Computed values

CdIr2Sn2 [P-3m1]; PBEsol; atomic volume 19.1 Å³/atom
In3B2As5 [R3m]; HSE06; computed electronic band gap 0.00 eV